Calculated properties

one molybdenum atom incorporated in delta-phase Ni2Si at the nickel lattice site 3.8 Å below the (100) surface terminated by nickel, lattice parameters b < a < c; BEEF-vdW on rescaled rev-vdW-DF2 geometries (remark: the same calculation in rev-vdW-DF2 missed its lab check on pure metals; the clean slab may be magnetic); substitution energy ΔE_sub (Mo source: solid Mo, Ni sink: bulk ferromagnetic Ni): 1.29 eV
Ir(111) with 1.0 O per nm² on its terrace, etch step *Ir + *O → IrO(g) (the Ir is an adatom, and takes O from the terrace), 1.02 nm² cell; rev-vdW-DF2//r2SCAN+rVV10 (remark: not checked against measurements; its electronic state is in doubt); ΔE_rxn before desorption of the products: -0.07 eV; reaction energy to the adsorbed product in its most stable configuration found: -1.21 eV
elementary step CHCO* + * → CH* + CO* on Mo(111); RPBE//rev-vdW-DF2; energy barrier for the surface reaction from the adsorbed initial state: 0.48 eV
cyclo[CCCHCHCH] adsorbate on PtSi(011) with Si termination (axes b < a < c); RPBE//rev-vdW-DF2 (remark: the same calculation in rev-vdW-DF2 missed its lab check); formation energy (reference species: CH4(g), H2(g)): 7.08 eV
indium gallium oxide (amorphous, 1 In per 2 Ga), In atom (bonded to 5 O; 3.28 Å from the defect) at an O vacancy holding two H (charge 0; as two H on metals; the missing O was bonded to 4 Ga; nearest metals Ga at 1.6 Å, Ga at 2.1 Å, Ga at 2.3 Å, Ga at 2.3 Å and Ga at 3.2 Å); HSE06 on r2SCAN geometries (remark: such values missed their lab check, which had only other elements; a learned potential made the glass); C_Q(¹¹⁵In): 163 MHz
hydroxylated β-Ga2O3(010) with 5.8 terminal and 5.8 bridging OH/nm², reaction O-H* + Sn(tBu)(NMe2)3 → O-Sn(tBu)(NMe2)2* + HNMe2 (first ligand exchange), slab model with a 1.37 nm² lateral cell; transition-state theory on r2SCAN+rVV10 (remark: this method missed its lab check on barriers; other bonds change too); log₁₀ of the first-order rate constant for reaction from the adsorbed state, in s⁻¹, at 100 °C: 11.5; log₁₀ of the first-order rate constant for reaction from the adsorbed state, in s⁻¹, at 200 °C: 11.7; log₁₀ of the first-order rate constant for reaction from the adsorbed state, in s⁻¹, at 300 °C: 11.8; log₁₀ of the first-order rate constant for reaction from the adsorbed state, in s⁻¹, at 400 °C: 11.9
V_O in a-In-Zn-O (In:Zn = 1:2), realization no. 7 of the 156-atom cell; HISS (remark: a learned potential made the glass; not checked against measurements; the highest saddle's energy is only estimated); long-range migration enthalpy Em from the ground-state site, q = +2: 1.33 eV
amorphous In-Ga-Zn oxide (In:Ga:Zn = 3:1:2), Zn atom (bonded to 4 O and 1 H; to 4 O without the defect; 1.72 Å from the defect) at interstitial H (charge -1; as H on metal; nearest metals Zn at 1.7 Å, Zn at 1.7 Å, In at 3.0 Å, In at 3.2 Å and Ga at 3.3 Å); HSE06 on r2SCAN geometries (remark: such values missed their lab check; a learned potential made the glass; the structure isn't a minimum in HSE06; usually not the lowest form at this charge; includes a lasting rearrangement of the glass); ⁶⁷Zn quadrupole coupling constant (C_Q): 14.5 MHz
(110) face of bare tungsten, ordered monolayer of the phosphonic acid C12H24F3O3P (R-PO(OH)2 → RPO3H* + ½ H2, R = 12,12,12-trifluorododecyl); optB88-vdW on rev-vdW-DF2 geometries (remark: not checked against measurements; a small difference, which magnifies errors); reaction energy ΔEr per molecule inserted into the monolayer (from 3.54 to 4.04 molecules/nm², negative if downhill): -4.3 eV; reaction energy ΔEr per molecule inserted into the monolayer (from 4.04 to 4.72 molecules/nm², negative if downhill): -5.5 eV
bare copper(111), reaction [C8H17S]* + HfCl4 → Cl* + [C8H17S]HfCl3 at a full inhibitor layer of 1-octanethiol (bound by OctSH → C8H17S* + ½ H2; 6.1 per nm²), 10 Pa gas pressure, 1.48 nm² cell; transition-state theory on r2SCAN+rVV10 (remark: not checked against measurements; from a constrained structure, not a true saddle; the final products' energy is unknown; with estimated vibrations); log10(net TOF / s⁻¹) at 150 °C, without competing reactions: -41.8; log10(net TOF / s⁻¹) at 250 °C, without competing reactions: -33.8; log10(net TOF / s⁻¹) at 350 °C, without competing reactions: -28.3
amorphous InGaZnO4 with a low mass density of 5.24 g cm⁻³, O atom (bonded to 2 In and 1 Zn at 1.94 to 2.08 Å), no defects, quench #7; r2SCAN meta-GGA (remark: such values missed their lab check; a learned potential made the glass); ¹⁷O quadrupolar coupling constant C_Q: 5.27 MHz; electric-field-gradient (EFG) asymmetry η: 0.45
indium zinc oxide (amorphous, 5 In per 1 Zn), O atom (bonded to 3 In and 1 Zn at 2.09 to 2.28 Å), no defects, quench #2; r2SCAN meta-GGA (remark: such values missed their lab check; a learned potential made the glass; the sign means little, as η is near 1); ¹⁷O quadrupolar coupling constant C_Q: -1.82 MHz; electric-field-gradient (EFG) asymmetry η: 0.97